Simulation summary

crystal; symmetry; case; theory; remark; result
cubic AlRu; Pm-3m, cubic; tensile loading in the [111] direction, uniaxial stress state; r2SCAN; run without spin, though a magnetic state lies lower at the highest stress; "transverse strain (along [1-10], at 1% tensile strain) -0.3 %; transverse strain (along [1-10], at 2.5% tensile strain) -0.6 %; transverse strain (along [1-10], at 5% tensile strain) -1.2 %; transverse strain (along [1-10], at 7.5% tensile strain) -1.8 %; transverse strain (along [1-10], at 10% tensile strain) -2.4 %; transverse strain (along [1-10], at 12.5% tensile strain) -3.0 %"
tetragonal WSi2; I4/mmm, tetragonal; C11b phase, under uniaxial compressive stress along [110]; r2SCAN; -; "transverse strain (perpendicular to the load and to [001], at 12% compressive strain) 1.4 %; transverse strain (perpendicular to the load and to [001], at 14% compressive strain) 1.8 %"
cubic Ta; Im-3m, cubic; tensile loading in the [221] direction, uniaxial stress state; r2SCAN; past the first instability in r2SCAN; "transverse strain (along [1-10], at 22.5% tensile strain) -3.6 %; transverse strain (along [1-10], at 25% tensile strain) -3.5 %; transverse strain (along [1-10], at 27.5% tensile strain) -3.5 %; transverse strain (along [1-10], at 30% tensile strain) -3.2 %; transverse strain (along [1-10], at 32.5% tensile strain) -2.7 %; transverse strain (along [1-10], at 35% tensile strain) -2.2 %"
cubic GaAs; F-43m, cubic; uniaxial tension along [100] superimposed on a constant hydrostatic pressure of 8 GPa, other stress components relaxed, stress and strain relative to the hydrostatic state; r2SCAN; past the first instability in r2SCAN; "transverse strain (along [010], at 27.5% tensile strain) -6.9 %; transverse strain (along [010], at 28.7% tensile strain) -7.3 %; transverse strain (along [010], at 30% tensile strain) -7.7 %; transverse strain (along [010], at 32.5% tensile strain) -9.0 %"
hexagonal AlN; P63mc, hexagonal; wurtzite phase, under uniaxial tensile stress in the [2-1-13] direction; r2SCAN; -; "transverse strain (perpendicular to the load and to [01-10], at 15% tensile strain) -5.3 %; transverse strain (perpendicular to the load and to [01-10], at 17.5% tensile strain) -6.4 %; transverse strain (perpendicular to the load and to [01-10], at 20% tensile strain) -7.8 %; transverse strain (perpendicular to the load and to [01-10], at 22.5% tensile strain) -9.3 %; transverse strain (perpendicular to the load and to [01-10], at 24.2% tensile strain) -11.0 %; transverse strain (perpendicular to the load and to [01-10], at 25% tensile strain) -11.7 %"
orthorhombic TiSi2; Fddd, orthorhombic; C54 cell with b < a < c, [001] tension with full relaxation of lateral and shear stresses; r2SCAN; past the first instability in r2SCAN; "transverse strain (perpendicular to the load and to [100], at 10% tensile strain) -1.9 %; transverse strain (perpendicular to the load and to [100], at 12.5% tensile strain) -2.3 %; transverse strain (perpendicular to the load and to [100], at 15% tensile strain) -2.8 %; transverse strain (perpendicular to the load and to [100], at 17.5% tensile strain) -3.1 %; transverse strain (perpendicular to the load and to [100], at 20% tensile strain) -3.2 %; transverse strain (perpendicular to the load and to [100], at 22.5% tensile strain) -3.3 %"
cubic TiN; Fm-3m, cubic; tensile loading in the [111] direction, uniaxial stress state; r2SCAN; past the first instability in r2SCAN; "transverse strain (along [1-10], at 17.5% tensile strain) -2.9 %; transverse strain (along [1-10], at 20% tensile strain) -3.2 %; transverse strain (along [1-10], at 22.5% tensile strain) -3.3 %; transverse strain (along [1-10], at 25% tensile strain) -3.5 %; transverse strain (along [1-10], at 27.5% tensile strain) -3.6 %; transverse strain (along [1-10], at 30% tensile strain) -3.7 %"
Rh; Fm-3m; under a constant hydrostatic pressure of 8 GPa, in tension along [100], other stresses relaxed, stress and strain counted from the hydrostatic state; r2SCAN; run without spin, though a magnetic state lies lower at the highest stress; "transverse strain (along [010], at 1% tensile strain) -0.3 %; transverse strain (along [010], at 2.5% tensile strain) -0.7 %; transverse strain (along [010], at 5% tensile strain) -1.4 %; transverse strain (along [010], at 7.5% tensile strain) -2.0 %; transverse strain (along [010], at 10% tensile strain) -2.6 %"
InP; F-43m; under a constant hydrostatic pressure of 8 GPa, in tension along [111], other stresses relaxed, stress and strain counted from the hydrostatic state; r2SCAN; -; "transverse strain (perpendicular to the load and to [1-10], at 27.5% tensile strain) -5.0 %; transverse strain (perpendicular to the load and to [1-10], at 30% tensile strain) -3.9 %"
hexagonal GaN; P63mc, hexagonal; wurtzite phase, under uniaxial tensile stress in the [0001] direction; r2SCAN; -; "transverse strain (perpendicular to the load and to [2-1-10], at 13.4% tensile strain) -1.3 %; transverse strain (perpendicular to the load and to [2-1-10], at 15% tensile strain) -1.2 %; transverse strain (perpendicular to the load and to [2-1-10], at 17.5% tensile strain) -0.8 %"
cubic Al2Au; Fm-3m, cubic; fluorite structure, uniaxial tension along [111], all other stress components relaxed; r2SCAN; -; "transverse strain (along [1-10], at 1% tensile strain) -0.3 %; transverse strain (along [1-10], at 2.5% tensile strain) -0.8 %; transverse strain (along [1-10], at 5% tensile strain) -1.5 %; transverse strain (along [1-10], at 7.5% tensile strain) -2.1 %; transverse strain (along [1-10], at 10% tensile strain) -2.7 %; transverse strain (along [1-10], at 12.5% tensile strain) -3.3 %"
cubic AlAs; F-43m, cubic; tensile loading in the [100] direction, uniaxial stress state; r2SCAN; -; "transverse strain (perpendicular to the load and to [010], at 30% tensile strain) -4.9 %; transverse strain (perpendicular to the load and to [010], at 32.5% tensile strain) -5.2 %; transverse strain (perpendicular to the load and to [010], at 35% tensile strain) -5.8 %; transverse strain (perpendicular to the load and to [010], at 37.5% tensile strain) -6.6 %"
tetragonal MoSi2; I4/mmm, tetragonal; C11b crystal, pulled along [001], hydrostatic confining pressure held at 4 GPa, other stresses relaxed, stress and strain exclude the hydrostatic preload; r2SCAN; past the first instability in r2SCAN; "transverse strain (perpendicular to the load and to [100], at 12.5% tensile strain) -2.1 %; transverse strain (perpendicular to the load and to [100], at 15% tensile strain) -2.5 %; transverse strain (perpendicular to the load and to [100], at 17.5% tensile strain) -2.8 %; transverse strain (perpendicular to the load and to [100], at 20% tensile strain) -3.1 %; transverse strain (perpendicular to the load and to [100], at 22.5% tensile strain) -3.4 %"
monoclinic Ga2O3; C2/m, monoclinic; β-Ga2O3 type, a > c > b, monoclinic angle 104°, [10-1] tension, other stress components relaxed; r2SCAN; -; "transverse strain (along [010], at 1% tensile strain) -0.3 %; transverse strain (along [010], at 2.5% tensile strain) -0.6 %; transverse strain (along [010], at 5% tensile strain) -1.2 %; transverse strain (along [010], at 7.5% tensile strain) -1.7 %; transverse strain (along [010], at 8.8% tensile strain) -2.0 %"
C; Fd-3m; in tension along [211], other stresses relaxed; r2SCAN; -; transverse strain (perpendicular to the load and to [01-1], at 15% tensile strain) -0.5 %
tetragonal TiBaO3; P4mm, tetragonal; tetragonal perovskite structure, in tension along [001], other stresses relaxed; r2SCAN; "in r2SCAN the structure is unstable, or nearly so, even before it's strained; the structure may change to another form before the highest stress"; "transverse strain (along [100], at 27.5% tensile strain) -5.0 %; transverse strain (along [100], at 30% tensile strain) -5.4 %; transverse strain (along [100], at 32.5% tensile strain) -5.8 %; transverse strain (along [100], at 35% tensile strain) -6.1 %; transverse strain (along [100], at 37.5% tensile strain) -6.5 %; transverse strain (along [100], at 40% tensile strain) -6.8 %"
cubic AlNi; Pm-3m, cubic; constant hydrostatic P = −2 GPa, tension ∥ [111], other σij relaxed, σ and ε referenced to the state under P alone; r2SCAN; past the first instability in r2SCAN; "transverse strain (perpendicular to the load and to [1-10], at 27.5% tensile strain) -5.1 %; transverse strain (perpendicular to the load and to [1-10], at 30% tensile strain) -5.6 %"
Ge; Fd-3m, cubic; ordered substitutional alloy with Pb occupying 1/16 of the Ge sites, charge-neutral Ge15Pb cell with F-43m symmetry, under [111] uniaxial tensile stress, remaining stresses zero; r2SCAN; -; "transverse strain (along [1-10], at 1% tensile strain) -0.2 %; transverse strain (along [1-10], at 2.5% tensile strain) -0.4 %; transverse strain (along [1-10], at 5% tensile strain) -0.7 %; transverse strain (along [1-10], at 7.5% tensile strain) -0.9 %; transverse strain (along [1-10], at 10% tensile strain) -1.1 %; transverse strain (along [1-10], at 12.5% tensile strain) -1.3 %"
tetragonal Al3Ta; I4/mmm, tetragonal; D022 structure, in tension along [001], other stresses relaxed; r2SCAN; -; "transverse strain (along [100], at 1% tensile strain) -0.2 %; transverse strain (along [100], at 2.5% tensile strain) -0.4 %; transverse strain (along [100], at 5% tensile strain) -0.6 %; transverse strain (along [100], at 7.5% tensile strain) -0.9 %; transverse strain (along [100], at 10% tensile strain) -1.1 %; transverse strain (along [100], at 12.5% tensile strain) -1.2 %"
Si; Fd-3m, cubic; ordered substitutional alloy with Bi occupying 1/16 of the Si sites, charge-neutral Si15Bi cell with F-43m symmetry, under [111] uniaxial tensile stress, remaining stresses zero; r2SCAN; -; "transverse strain (along [1-10], at 15% tensile strain) -2.0 %; transverse strain (along [1-10], at 16% tensile strain) -2.0 %; transverse strain (along [1-10], at 17.5% tensile strain) -2.0 %; transverse strain (along [1-10], at 20% tensile strain) -2.0 %"
rhombohedral TaLiO3; R3c, rhombohedral; LiNbO3-type, uniaxial compression along [10-10], other stress components relaxed; r2SCAN; past the first instability in r2SCAN; "transverse strain (along [-12-10], at 18% compressive strain) 2.3 %; transverse strain (along [-12-10], at 20% compressive strain) 2.5 %; transverse strain (along [-12-10], at 21% compressive strain) 2.5 %; transverse strain (along [-12-10], at 21.5% compressive strain) 2.4 %"
cubic RuSi; Pm-3m, cubic; tensile loading in the [110] direction, uniaxial stress state; r2SCAN; past the first instability in r2SCAN; "transverse strain (perpendicular to the load and to [001], at 7.5% tensile strain) -3.3 %; transverse strain (perpendicular to the load and to [001], at 10% tensile strain) -4.0 %; transverse strain (perpendicular to the load and to [001], at 12.5% tensile strain) -4.6 %; transverse strain (perpendicular to the load and to [001], at 15% tensile strain) -5.2 %; transverse strain (perpendicular to the load and to [001], at 17.5% tensile strain) -5.7 %; transverse strain (perpendicular to the load and to [001], at 20% tensile strain) -6.1 %"
trigonal SiO2; P3121, trigonal; α-quartz structure, uniaxial tension along [10-11], all other stress components relaxed; r2SCAN; the indices depend on the axes' setting, which may be turned 180° about c from the usual one; "transverse strain (along [-12-10], at 12.5% tensile strain) -3.0 %; transverse strain (along [-12-10], at 15% tensile strain) -3.9 %; transverse strain (along [-12-10], at 17.5% tensile strain) -4.7 %; transverse strain (along [-12-10], at 20% tensile strain) -5.4 %; transverse strain (along [-12-10], at 22.5% tensile strain) -6.1 %; transverse strain (along [-12-10], at 25% tensile strain) -6.8 %"
hexagonal Ti; P63/mmc, hexagonal; tensile loading in the [0001] direction, uniaxial stress state; r2SCAN; in r2SCAN the structure is unstable, or nearly so, even before it's strained; "transverse strain (along [2-1-10], at 1% tensile strain) -0.3 %; transverse strain (along [2-1-10], at 2.5% tensile strain) -0.7 %; transverse strain (along [2-1-10], at 5% tensile strain) -1.2 %; transverse strain (along [2-1-10], at 7.5% tensile strain) -1.8 %; transverse strain (along [2-1-10], at 10% tensile strain) -2.5 %; transverse strain (along [2-1-10], at 12.5% tensile strain) -3.1 %"